{"compound": "SiO2 on Si(001) (model 2)", "system": "Si atom (bonded to 3 O at 1.61 to 1.65 Å and 1 Si at 2.56 Å; 1.3 Å from the defect's centre; 1.5 Å into the amorphous SiO2 from the interface) at an O vacancy (charge 0; 0.2 Å into the amorphous SiO2 from the interface) in a stack", "method": "PBEsol ΔSCF on HSE06 geometries", "remark": "atoms' shifts narrowly missed their lab check; one small model of the interface; the frozen core made Si's shifts 12% too large in test molecules; includes this model's interface dipole", "Si 2p CLS vs. the average BE inside defect-free Si [eV]": 2.65, "silicon 2p chemical shift excluding final-state screening, referred to the average photoemission line inside the Si without the defect [eV]": 1.61, "screening contribution to the Si 2p binding-energy shift with respect to the average inside the silicon without the defect [eV]": 1.04}